- bare Rh(111) surface, surface Rh atom (bonded to H and 9 Rh, and to S of the adsorbate; 0.1 Å above the adsorbate-free surface's top heavy atom; one of 2 alike) beside reacted H2S (split into S (on Rh) and 2 × H (on Rh)), coverage 1.01 per nm²: RPBE ΔSCF on r²SCAN+rVV10 geometries (remark: other products may be lower) Rh 3d5/2 binding energy (referenced to the Fermi level, calibrated to one measured line) 307.12 eV, Rh 3d5/2 BE shift from the substrate signal -0.10 eV